DFT results

According to DFT-r2SCAN, ordered Hf₀.₅Zr₀.₅Pt [Amm2] has a calculated density of 14.50 g/cm^3, a formation energy ΔE_cp relative to the most competing phases of 1 meV/atom, a cohesive energy of 7.07 eV atom⁻¹ and a D(E_F) of 0.38 per eV per atom.
At the DFT-r2SCAN level, Ba₅NiZn₂ [Fmmm] shows a calculated density of 4.67 g/cm^3, a cohesive energy of 2.26 eV atom⁻¹ and a D(E_F) of 0.78 per eV per atom.
According to DFT-r2SCAN, BaLaCuO₄ [I4mm] (nonmagnetic calculation) has a calculated density of 6.83 g/cm^3, a cohesive energy of 5.44 eV atom⁻¹ and a D(E_F) of 0.26 per eV per atom.
According to DFT-r2SCAN, AcHg₂In [Fm3̄m] has a calculated density of 11.11 g/cm^3, a formation energy ΔE_cp relative to the most competing phases of -14 meV/atom, a cohesive energy of 2.24 eV atom⁻¹ and a D(E_F) of 0.307 per eV per atom.
According to DFT-PBEsol, YCo₄B₄ [P4₂/nmc] has a calculated density of 7.21 g/cm^3 and a D(E_F) of 0.65 per eV per atom.
At the r2SCAN+rVV10 level, KHg(CN)₃ [Cmcm] shows a calculated density of 3.61 g/cm^3, a formation energy ΔE_cp relative to the most competing phases of 408 meV/atom and a cohesive energy of 4.70 eV atom⁻¹.
According to r2SCAN+rVV10, Ti₃Bi [P4/mmm] has a calculated density of 7.82 g/cm^3, a formation energy ΔE_cp relative to the most competing phases of 51 meV/atom, a cohesive energy of 4.48 eV atom⁻¹ and a D(E_F) of 0.84 per eV per atom.
At the DFT-r2SCAN level, MgRuInSn [P4₂nm] (nonmagnetic calculation) shows a calculated density of 6.92 g/cm^3, a cohesive energy of 3.66 eV atom⁻¹ and a D(E_F) of 0.284 per eV per atom.